Calculated properties

O dangling bond with two Hf back bonds close to the interface of amorphous HfO₂ on monolayer WS₂, 1.2 Å into the a-HfO₂ from interface 1
functional: HSE06+D3(BJ)
remark: one site in one model; this method missed its lab check
vertical level above valence band of monolayer WS2 (charge 0 to -1): 1.36 eV
E_relax after vertical transition (0 → -1): 1.36 eV
mass-weighted structural difference between the equilibrium geometries in charge states 0 and -1: 7.5 amu^½ Å

ligand redistribution SiH₂I₂(g) + AlCl₃(g) → SiHClI₂(g) + AlHCl₂(g)
functional: ωB97X-D3(BJ)
Si–H interatomic distance for the bond that reacts in the first reactant: 1.48 Å
Mayer bond order in reactant 1 of the Si–H bond involved in the reaction: 0.94
Hirshfeld stockholder charge of the first reactant's silicon atom: 0.24 e
d(Al–Cl) of the reacting bond in the second reactant: 2.07 Å
Mayer bond order in reactant 2 of the Al–Cl bond involved in the reaction: 1.27
charge on the aluminum centre in the second reactant by Hirshfeld partitioning: 0.54 e

TiN(111) with a full NH adlayer extending the nitrogen sublattice, surface Ti atom (bonded to 6 N; 3.5 Å below the surface's top heavy atom; one of 12 alike)
functional: PBEsol ΔSCF on r2SCAN+rVV10 geometries
remark: its lab check passed, but had no case like this; an idealized termination
titanium 2p3/2 core-electron binding energy shift (ΔCEBE) from the same level in the substrate: -0.01 eV

zinc-blende Si₀.₅Ge₀.₅ [F4̄3m, No. 216], Si interstitial (Siᵢ), ordered alloy, total magnetic moment 0 μB for q = +2 and 1 μB for q = +1
functional: DD-r2SCAN
remark: it has rearranged away from the named sites; one charge is never the lowest (negative U)
trap level Et − Ev (+/2+): 0.73 eV
trap depth Ec − Et (+/2+): 0.37 eV

amorphous SiO₂ with 4.1×10¹⁴ OH/cm², Mo(CO)6 adsorbed on a full inhibitor layer of butanoic acid (bound by nPrCOOH + OH* → C4H7O2* + H2O; 3.4 per nm²), A = 1.45 nm² per cell
functional: transition-state theory on rev-vdW-DF2//r2SCAN+rVV10
remark: not checked against measurements; one patch of a glass that a learned potential made; the slab has a lower form; with estimated vibrations
log10 of the rate coefficient for molecular desorption in s⁻¹ at 150 °C: 12.3

fluorinated α-Al2O3(0001), with 10.2 F per nm², reaction AlCl2* + F* + HCl(g) → AlCl3* + HF(g) at a top Al atom (originally bonded to 3 F and 3 O), in a rebuilt form of the surface, 1.37 nm² cell
functional: RPBE//r2SCAN+rVV10
remark: not checked against measurements; a state may be metastable; the starting site has a lower form; the surface has many rebuilt forms, and lower ones may exist
ΔE_rxn for the ligand-uptake step: 0.58 eV

amorphous indium-gallium oxide (3:1 In:Ga), O atom (bonded to 3 In; 2.58 Å from the defect) at interstitial H (charge -1; as H on metal; nearest metals In at 1.8 Å, In at 1.9 Å, Ga at 3.1 Å, In at 3.2 Å and In at 3.4 Å)
functional: r²SCAN
remark: such values missed their lab check; a learned potential made the glass; usually not the lowest form at this charge; includes a lasting rearrangement of the glass
¹⁷O NMR quadrupolar coupling parameter C_Q: -4.12 MHz
EFG tensor asymmetry: 0.84

In-Ga-Zn oxide (amorphous, 10:1:1 metal atomic ratio), In atom (bonded to 6 O; 3.14 Å from the defect) at interstitial H (charge -1; as a hydroxyl; nearest metals In at 2.4 Å, In at 2.5 Å, In at 2.6 Å, In at 2.9 Å and In at 3.1 Å)
functional: r²SCAN
remark: such values missed their lab check, which had only other elements; a learned potential made the glass; it may ionize in a larger cell; metals trap two of the electrons, and in HSE06 such forms are almost never as stable as charge +1
C_Q (e²qQ/h) of ¹¹⁵In: -120 MHz
EFG tensor asymmetry: 0.36

amorphous InGaZnO₄ cooled from the melt at 3 K/ps, Zn atom (bonded to 4 O; 3.27 Å from the defect) at interstitial H (charge +1; as a hydroxyl; nearest metals Zn at 2.5 Å, In at 2.6 Å, Ga at 2.9 Å, Zn at 2.9 Å and Zn at 3.1 Å)
functional: HSE06 on r2SCAN geometries
remark: such values missed their lab check; a learned potential made the glass; includes a lasting rearrangement of the glass
⁶⁷Zn quadrupole coupling C_Q (eQV_zz/h): 21.6 MHz

SiHN(CH₃)₂* dissociation to SiN(CH₃)₂* + H* at the (111) surface of molybdenum
functional: optB88-vdW//rev-vdW-DF2
remark: not checked against measurements
reaction energy relative to isolated adsorbed species, without coadsorbate interactions: -0.25 eV

aqueous-phase [VO(H₃SiO₄)(OH)(H₂O)₃]+, distorted octahedral, singlet, ligand bound by 1 O, protonated at O ×3; ligand, in any protonation state: silicate
functional: ωB97M-V/SMD//B3LYP-D4 with no outer waters
IAO net charge q(V): 1.50 e
IAO charge on the H₃SiO₄ ligand: -0.34 e
mean IAO partial charge on the H₂O ligands: 0.16 e
sum of IAO atomic charges over the OH ligand: -0.27 e
oxo ligand charge (IAO): -0.37 e
IAO charge on the most positive H: 0.450 e

wurtzite GaN, vacancy-B pair (VGa–BGa), charge -3, C1 symmetry, local vibrational mode: the 6th highest of 6 found about its light atoms, in a phonon gap
functional: r²SCAN
remark: its lab check passed, but had no case like this; the defect has a further local mode, which wasn't calculated; further local modes may be missing
harmonic frequency ω: 462 cm-1
ω_harm (defect B: ¹¹B → ¹⁰B): 466 cm-1
ν̃_harm (¹⁴N → ¹⁵N at an N 1.73 Å from the defect B): 455 cm-1

gas-phase dissociative electron attachment e⁻ + Ge(OH)(hfac) → Ge(hfac)⁻ + OH, hfac: hexafluoroacetylacetonato
functional: r2SCAN-D4//ωB97X-D3(BJ)
remark: not checked against measurements; a ground state's spin is unsure
thermodynamic threshold (T = 0 K): 2.00 eV

fcc Ni, diffusion of interstitial O, path: the lowest for long-range travel
functional: RPBE
Em: 0.56 eV

anatase-phase TiO₂ with 2 Ti replaced by V and 2 O replaced by N in a cell of 8 formula units, most stable configuration found, fully relaxed cell
functional: r2SCAN+rVV10
remark: this method missed its lab check; these methods wrongly put other TiO2 phases below rutile
energy relative to rutile: -23.9 meV per formula unit

monoclinic HfO₂ [P2₁/c, No. 14], vacancy-Sn pair (VO–SnHf), 3-coordinate O site, mean O–Hf bond length 2.08 Å, spin-only moments 1 μB (charge -1) and 0 μB (charge -2)
functional: HISS
remark: such barriers missed their lab check, and real ones can be far lower
classical electron-capture energy barrier from the crossing of the configuration-coordinate curves, initial charge -1: 0.00 eV
Eb (Marcus), electron capture, q = -1: 0.00 eV